Simulation summary

| Formula | Symmetry | Functional | Average DOS within approximately ±0.2 eV of the Fermi level [states/eV per atom] | Average vF [10⁵ m/s] |
|---|---|---|---|---|
| U3Si | Pm-3m | PBEsol+SOC | 2.094 | 1.545 |